DFT results

| formula | case | theory | remark | A_dip(¹⁸¹Ta) (A∥ = A_iso + 2A_dip) [MHz] |
|---|---|---|---|---|
| beta-Si3N4 | interstitial Ta atom (Ta_i), charge 0, spin 1/2, about S6 symmetry, nucleus: Ta with 6 N at 2.44 Å and 6 Si at 2.76 Å, part of the defect and with the most spin | PBEsol on HSE06 geometries | transition-metal guests' couplings missed their lab check; the orbital term is left out, and may be large; the isotropic part lacks core polarization | 18.8 |